Calculated properties

| crystal | case | method | shortest adsorbate-to-substrate Si–Pt bond distance [Å] | d(Si–H) in the adsorbate [Å] |
|---|---|---|---|---|
| SiH₃/PtSi(011) (b < a < c setting, Si-terminated) with 5.1 F/nm² preadsorbed | 1.58 nm² cell | rev-vdW-DF2 | 2.48 | 1.49 |